Computed values

With PBEsol, we obtain for P on Ga's site in zinc-blende GaSb (space group F-43m) (neutral) (remark: rough, as its electronic state depends on the k-points; the host's gap nearly or wholly closes in this functional; the force constants are rough) a stretching force constant between P and Sb (the 4 nearest Sb) of 3.4 eV/Å².